Task: estimate the LAK on r²SCAN geometries result for an O atom (bonded to 1 In and 3 Zn; 2.97 Å from the defect) at an O vacancy (charge +2; the missing O was bonded to 1 In, 1 Ga and 1 Zn; nearest metals In at 2.2 Å, Zn at 2.2 Å, Ga at 2.8 Å, Zn at 3.1 Å and In at 3.5 Å) in underdense amorphous InGaZnO4 of density 5.24 g/cm³ (remark: such values missed their lab check; a learned potential made the glass; includes a lasting rearrangement of the glass).
Answer: quadrupole coupling C_Q of ¹⁷O 2.88 MHz